Computed values

| Formula | Symmetry | Method | Elastic shear modulus [GPa] | Elastic modulus [GPa] | observed |
|---|---|---|---|---|---|
| sodium iron ruthenium oxide Na2Fe2Ru2O9 | P-3c1, no. 165 | r2SCAN meta-GGA | 54 | 144 | - |
| CdFeInTiO6 | Pmn21 | r2SCAN+U | 57 | 153 | - |
| intermetallic Y5Pb3 | P63/mcm, no. 193 | r2SCAN+rVV10 | 45.7 | 111 | - |
| intermetallic La2Co2In | Cmmm, no. 65 | r2SCAN meta-GGA | 28 | 72 | - |
| intermetallic Ti2W8Fe5 | P42/mnm, no. 136 | DFT (PBEsol) | 133 | 343 | - |
| MnNi6Ge | Fm-3m | r2SCAN meta-GGA | 93 | 241 | - |
| indium gallium nitride InGa3N4 | Pmn21, no. 31 | r2SCAN meta-GGA | 95 | 242 | - |
| La2Be2GeSi | P63mc, no. 186 | DFT (PBEsol) | 67.1 | 157 | - |
| MgMn5Ti(PO4)6 | P1, no. 1 | r2SCAN+U | 39 | 104 | - |
| trirutile Bi2MgO6 | - | r2SCAN meta-GGA | 70 | 181 | - |
| perovskite CaMnO3 | Pnma, no. 62 | r2SCAN meta-GGA | 114 | 288 | - |
| intermetallic MnCu4Sn | F-43m, no. 216 | r2SCAN meta-GGA | 63 | 163 | - |
| CsRe4O12 | Im-3m | r2SCAN meta-GGA | 139.6 | 352 | - |
| niobium gallium antimonide Nb5GaSb2 | I4/mcm, no. 140 | r2SCAN meta-GGA | 94 | 239 | - |
| titanium nitride Ti4N5 | I4/m, no. 87 | r2SCAN meta-GGA | 168 | 408 | - |
| Pd2Si | P-62m | r2SCAN meta-GGA | 53 | 146 | - |
| Zr9CoPd9Pb8Bi | P31m, no. 157 | r2SCAN meta-GGA | 48 | 127 | - |
| intermetallic LiZnIn3Bi4 | P-43m, no. 215 | r2SCAN+rVV10 | 19 | 50 | - |
| magnesium tungsten oxide MgWO3 | P-1, no. 2 | r2SCAN meta-GGA | 91.1 | 235 | - |
| intermetallic ZrTiCu2Al2 | I-42d, no. 122 | r2SCAN meta-GGA | 66 | 167 | - |
| calcium silver gold arsenide Ca2AgAuAs2 | Pmmn, no. 59 | r2SCAN meta-GGA | 32 | 83 | - |
| Cd4Sb2O9 | P-3c1, no. 165 | r2SCAN meta-GGA | 45 | 121 | - |
| Th3P2N2 | R-3m | r2SCAN meta-GGA | 61 | 156 | - |
| yttrium zirconium hydride Y3ZrH8 | Pm-3m, no. 221 | r2SCAN meta-GGA | 60 | 149 | - |
| magnesium tin nitride MgSnN2 | Pna21, no. 33 | r2SCAN meta-GGA | 67 | 171 | - |
| SrZrAs2 | R-3m | r2SCAN meta-GGA | 48 | 119 | - |
| Y3FeNi | C2/m | r2SCAN meta-GGA | 21 | 55 | - |
| LiTi(CN2)2 | Pbcn | r2SCAN meta-GGA | 31 | 84 | - |
| ThZr2Fe9 | R-3m | r2SCAN meta-GGA | 78 | 196 | - |
| inverse spinel CuFe2O4 | Imma, no. 74 | r2SCAN+U | 67 | 179 | CuFe2O4 (phase not stated): Young's modulus = 150 GPa (298 K, approximate) |
| Cd2TeSe | P-4m2 | r2SCAN+rVV10 | 14 | 38 | - |
| zirconium tin selenide ZrSnSe3 | Pnma, no. 62 | r2SCAN meta-GGA | 13 | 32 | - |